Calculations on the etch step (*Ge)2GeBr2 + HBr(g) → (*Ge)GeBr3 + *GeH (HBr breaking the Ge-Ge back bond; once the site has reacted with 1 HBr) on Ge(111) with a single hydrogen atom chemisorbed on each first-layer germanium atom (computational cell spanning 1.25 nm² in the surface plane) with RPBE//r²SCAN+rVV10 (remark: r2SCAN+rVV10 missed its lab check on barriers) yield an activation barrier (from the adsorbed state) of 1.85 eV, a transition-state energy (relative to the separated reactants) of 1.87 eV and a reverse barrier of 1.67 eV. Calculations on a suspended (111)-oriented film, 0.71 nm in thickness, of ScAl3 (Pm-3m) (3-atomic-layer slab, ordered H adsorption on the top side at a coverage of 3.5 × 10¹⁴ atoms/cm², conduction along [10-1] at 300 K) with RPBE on rescaled r²SCAN geometries (remark: not checked against measurements; for the clean film: very sensitive to the Fermi level) yield a ratio to the clean film's ballistic conductance (along the same crystal direction) of 1.18. With DFT-HSE06, we obtain for a complex of C incorporated on the O sublattice and Si incorporated on the Hf sublattice in polar orthorhombic HfO2 (Pca2_1) (charge -1, spin 1/2, on the O site with 4 Hf at a mean 2.18 Å, about C1 symmetry, nucleus: Hf with 6 O at 2.05 to 2.29 Å and 1 C at 2.42 Å, 2.42 Å from the atom with the most spin) (remark: this charge is never the stable one; the electron may be partly the host's own; the isotropic part lacks core polarization) an isotropic ¹⁷⁷Hf hyperfine coupling a of -13.1 MHz and an axial ¹⁷⁷Hf hyperfine coupling b (A∥ = a + 2b) of 0.94 MHz. With r²SCAN + transition-state theory with a kT/h prefactor, we obtain for a Ge dangling bond (backed by two Si and one Ge) near the interface of SiO2 on relaxed Si0.75Ge0.25(001) (1.4 Å into the Si0.75Ge0.25 from interface 1, total charge 0, reaction: Ge• + HF → Ge-F + H) (remark: one path at one site in one model; the released atom ends up bonded, not free; not checked against measurements) a log10 of the zero-point-corrected forward rate per second (at 125 °C) of -5.6, a log10 of the zero-point-corrected forward rate per second (at 400 °C) of 2.2, a log10 of the zero-point-corrected reverse rate per second (at 125 °C) of 0.1 and a log10 of the zero-point-corrected reverse rate per second (at 400 °C) of 5.6. Calculations on the TS for inward diffusion of F at Mo(111) (most weakly held atom of an adsorbed F layer, 5.8 atoms per nm² (3 per cell), remainder left on the surface, between the shallow (≤ 2.15 Å) and deeper (2.15–4.3 Å) minima, both lowest-energy sites) with rev-vdW-DF2 yield a vibrational frequency of F in the fixed host (lower of two modes across the path) of 378 cm⁻¹ and a vibrational frequency of F in the fixed host (higher of two modes across the path) of 624 cm⁻¹. With DFT-HSE06, we obtain for a complex of Ti incorporated on the Al sublattice and Y incorporated on the Al sublattice in wurtzite AlN (charge 0, spin 1/2, about Cs symmetry, nucleus: N with 3 Al at 1.90 to 1.92 Å, 1 Ti at 2.05 Å and 1 Y at 2.90 Å, 2.05 Å from the atom with the most spin) an isotropic ¹⁴N hyperfine coupling a of -2.61 MHz, an axial ¹⁴N hyperfine coupling b (A∥ = a + 2b) of 1.54 MHz, a quadrupole coupling eQVzz/h of ¹⁴N of -0.69 MHz, a field-gradient asymmetry η of 0.22, a net spin on the atom (in its Voronoi cell) of 0.034 electrons and a net s spin on the atom (in its PAW sphere) of -0.001 electrons. With LAK on r²SCAN geometries, we obtain for a Zn atom (neighbours O at 1.89, 1.91, 1.91 and 2.47 Å; nearest metal Ga at 2.92 Å; 4.52 Å from the defect) at an O vacancy holding one H (charge 0; as H on metal; the missing O was bonded to 3 In and 1 Zn; nearest metals Zn at 1.8 Å, In at 2.2 Å, In at 2.4 Å, In at 2.6 Å and Zn at 3.0 Å) in amorphous InGaZnO4 (remark: not checked against measurements; a learned potential made the glass; it may ionize in a larger cell; the isotropic part lacks core polarization; this form is never the stable one in HSE06) an isotropic ⁶⁷Zn hyperfine coupling of 9.4 MHz, a principal ⁶⁷Zn hyperfine value (smallest in size) of 5.5 MHz, a principal ⁶⁷Zn hyperfine value (middle in size) of 6.6 MHz and a principal ⁶⁷Zn hyperfine value (largest in size) of 16.1 MHz. With HISS + one-dimensional multiphonon theory with HSE06 coupling, we obtain for F incorporated on the O sublattice in sinoite (Si2N2O) (spin magnetic moments of 1 and 0 μB in charge states 0 and -1, respectively, metastable in charge state 0) (remark: one charge is never the lowest (negative U); it has rearranged away from the named sites; one vibration describes it poorly; from an extrapolated curve; other routes probably dominate; such values missed their lab check badly, and real capture can be far faster) a direct multiphonon capture cross-section at 300 K (hole capture at charge -1) of 7.5e-16 cm².